Calculated properties

Within perturbation theory for the dielectric response (r²SCAN), CsCaAs (P4/nmm) is found to have an optical dielectric constant entering the Fröhlich polaron model of 5.47.
Within perturbation theory for the dielectric response (r²SCAN), Br3GeIn (No. 161) is found to have an optical dielectric constant entering the Fröhlich polaron model of 5.86.
Within perturbation theory for the dielectric response (r²SCAN), BiBr2O2Y (No. 51) is found to have an optical dielectric constant entering the Fröhlich polaron model of 4.87.
Rb2TeBr2Cl4 (I4/m) was studied in perturbation theory for the dielectric response (r²SCAN), where its optical dielectric constant entering the Fröhlich polaron model equals 3.49.
aluminium monosulfide (No. 160) was studied in perturbation theory for the dielectric response (r²SCAN), where its optical dielectric constant entering the Fröhlich polaron model equals 5.37.
Within perturbation theory for the dielectric response (r²SCAN), BrF2GeK (No. 11) is found to have an optical dielectric constant entering the Fröhlich polaron model of 2.90.
Ba3Br3Sb (No. 221) was studied in perturbation theory for the dielectric response (r²SCAN), where its optical dielectric constant entering the Fröhlich polaron model equals 4.59.
Within perturbation theory for the dielectric response (r²SCAN), cesium telluride (Cs2Te2) (No. 55) is found to have an optical dielectric constant entering the Fröhlich polaron model of 5.03.
AsCd3I3 (No. 25) was studied in perturbation theory for the dielectric response (r²SCAN), where its optical dielectric constant entering the Fröhlich polaron model equals 5.47.
calcium magnesium phosphide (CaMg2P2) (No. 164) was studied in perturbation theory for the dielectric response (r²SCAN), where its optical dielectric constant entering the Fröhlich polaron model equals 7.01.
Within perturbation theory for the dielectric response (r²SCAN), K2SSc2Se3 (No. 6) is found to have an optical dielectric constant entering the Fröhlich polaron model of 5.67.
Within perturbation theory for the dielectric response (r²SCAN), rubidium beryllium selenide (Rb2BeSe2) (No. 72) is found to have an optical dielectric constant entering the Fröhlich polaron model of 3.81.
Within perturbation theory for the dielectric response (r²SCAN), Be3Br4Po (No. 1) is found to have an optical dielectric constant entering the Fröhlich polaron model of 4.11.
Within perturbation theory for the dielectric response (r²SCAN), rubidium zinc sulfide (Rb2ZnS2) (No. 72) is found to have an optical dielectric constant entering the Fröhlich polaron model of 3.63.
LiSrP (P63/mmc) was studied in perturbation theory for the dielectric response (r²SCAN), where its optical dielectric constant entering the Fröhlich polaron model equals 6.97.
Within perturbation theory for the dielectric response (r²SCAN), caesium hydride (No. 221) is found to have an optical dielectric constant entering the Fröhlich polaron model of 3.44.
Mg2Se3TeZn2 (No. 38) was studied in perturbation theory for the dielectric response (r²SCAN), where its optical dielectric constant entering the Fröhlich polaron model equals 5.53.